{"formula": "ordered AlSb0.5As0.5", "sg": "P-4m2", "case": "Mn interstitial (Mn_i), alloy with an ordered atomic arrangement", "xc": "r²SCAN+rVV10 with HSE06 band edges", "remark": "a lower state may be missing; a further charge may be stable", "highest stable charge [e]": 2, "lowest stable charge [e]": 0.00}
{"formula": "rhombohedral BaTiO3", "case": "Ni interstitial (Ni_i)", "xc": "DD-RSH-CAM", "remark": "a lower state may be missing; a further charge may be stable; this method missed its lab check", "highest stable charge [e]": 4, "lowest stable charge [e]": 0.00}
{"formula": "cubic CdS", "sg": "F-43m", "case": "vanadium substituting for Cd", "xc": "DD-RSH-CAM", "remark": "this method missed its lab check", "highest stable charge [e]": 1, "lowest stable charge [e]": 0.00}
{"formula": "ordered Mg0.75Cd0.25Te", "sg": "P-43m", "case": "W substituting for Cd (WCd), alloy with an ordered atomic arrangement", "xc": "r²SCAN+rVV10 with HSE06 band edges", "remark": "a further charge may be stable", "highest stable charge [e]": 2, "lowest stable charge [e]": -1}
{"formula": "orthorhombic Sb2Se3", "sg": "Pnma", "case": "interstitial N", "xc": "DD-RSH-CAM", "remark": "a lower state may be missing; a further charge may be stable; this method missed its lab check", "highest stable charge [e]": 3, "lowest stable charge [e]": -3}
{"formula": "m-HfO2", "case": "Br substituting for O (BrO), Wyckoff position 4e, coordinated by 3 Hf and 1 O at an average distance of 2.19 Å", "xc": "DD-RSH-CAM", "remark": "a lower state may be missing; a further charge may be stable; this method missed its lab check", "highest stable charge [e]": 3}
{"formula": "rocksalt PbS", "case": "Hf substituting for Pb (HfPb)", "xc": "r²SCAN+rVV10 with HSE06 band edges", "remark": "a further charge may be stable; this method missed its lab check", "highest stable charge [e]": 2, "lowest stable charge [e]": 0.00}
{"formula": "luzonite Ga0.75Al0.25As", "case": "Ge substituting for Al (GeAl), alloy with an ordered atomic arrangement", "xc": "r²SCAN with HSE06 band edges", "remark": "this method missed its lab check", "highest stable charge [e]": 1, "lowest stable charge [e]": 0.00}
{"formula": "As2Se3", "sg": "C2/m", "case": "Be on As's site, on the 4i site with 6 Se neighbours at a mean 2.68 Å", "xc": "r²SCAN+rVV10 with HSE06 band edges", "remark": "a charge may not be stable; a further charge may be stable; this method missed its lab check", "highest stable charge [e]": 1, "lowest stable charge [e]": -1}
{"formula": "zinc-blende CdTe", "sg": "F-43m", "case": "Ti on Cd's site", "xc": "DD-RSH-CAM", "remark": "this method missed its lab check", "highest stable charge [e]": 1, "lowest stable charge [e]": 0.00}
{"formula": "ordered Mg0.5Zn0.5O", "sg": "Pmc2_1", "case": "Ru substituting for Zn (RuZn), alloy with an ordered atomic arrangement", "xc": "DD-RSH-CAM", "highest stable charge [e]": 3, "lowest stable charge [e]": 0.00}
{"formula": "InAlP2", "sg": "P-4m2", "case": "Ge on Al's site", "xc": "hybrid DFT (HSE06)", "remark": "this method missed its lab check", "highest stable charge [e]": 1, "lowest stable charge [e]": -1}
{"formula": "rock-salt PbSe", "sg": "Fm-3m", "case": "interstitial O", "xc": "DD-RSH-CAM", "remark": "a further charge may be stable; a lower state may be missing; this method missed its lab check", "highest stable charge [e]": 0.00, "lowest stable charge [e]": -2}
{"formula": "ordered In0.25Al0.75As", "sg": "P-43m", "case": "B substituting for As (BAs), alloy with an ordered atomic arrangement", "xc": "DD-RSH-CAM", "highest stable charge [e]": 0.00, "lowest stable charge [e]": -2}
{"formula": "α-quartz GeO2", "sg": "P3_121", "case": "Pt substituting for Ge (PtGe)", "xc": "DD-RSH-CAM", "remark": "the carriers may be the host's own; a charge may not be stable; a further charge may be stable", "highest stable charge [e]": 4}
{"formula": "zircon-type HfSiO4", "case": "C substituting for Hf (CHf)", "xc": "hybrid DFT (HSE06)", "remark": "a further charge may be stable; the carriers may be the host's own; a charge may not be stable", "highest stable charge [e]": 4}
{"formula": "ordered AlSb0.125As0.875", "sg": "F-43m", "case": "Mn substituting for Al (MnAl), ordered-alloy host, Wyckoff position 16e, coordinated by 3 As and 1 Sb (mean bond length 2.49 Å)", "xc": "r²SCAN with HSE06 band edges", "remark": "a further charge may be stable; this method missed its lab check", "highest stable charge [e]": 0.00, "lowest stable charge [e]": -1}
{"formula": "orthorhombic Ta3N5", "case": "Pt interstitial (Pt_i)", "xc": "hybrid DFT (HSE06)", "remark": "a lower state may be missing; a further charge may be stable; a charge may not be stable; this method missed its lab check", "highest stable charge [e]": 4}
{"formula": "rhombohedral LaAlO3", "sg": "R-3c", "case": "Ru interstitial (Ru_i)", "xc": "hybrid DFT (HSE06)", "remark": "a lower state may be missing; a further charge may be stable; this method missed its lab check", "highest stable charge [e]": 4, "lowest stable charge [e]": 0.00}
{"formula": "ordered PbZr0.5Ti0.5O3", "sg": "R3m", "case": "Ni substituting for Ti (NiTi)", "xc": "hybrid DFT (HSE06)", "remark": "a further charge may be stable; this method missed its lab check", "highest stable charge [e]": 2}
{"formula": "c-BN", "case": "Ag interstitial (Ag_i)", "xc": "r²SCAN with HSE06 band edges", "remark": "a lower state may be missing; a charge may not be stable; a further charge may be stable", "highest stable charge [e]": 3}
{"formula": "cubic SrTiO3", "sg": "Pm-3m", "case": "Cd on Ti's site", "xc": "hybrid DFT (HSE06)", "remark": "a further charge may be stable", "highest stable charge [e]": 1, "lowest stable charge [e]": -2}
{"formula": "stibnite (Sb2S3)", "case": "H interstitial (H_i)", "xc": "r²SCAN+rVV10 with HSE06 band edges", "remark": "a lower state may be missing", "highest stable charge [e]": 1, "lowest stable charge [e]": -1}
{"formula": "anatase TiO2", "sg": "I41/amd", "case": "Sc on Ti's site", "xc": "DD-RSH-CAM", "remark": "a further charge may be stable; this method missed its lab check", "highest stable charge [e]": 2}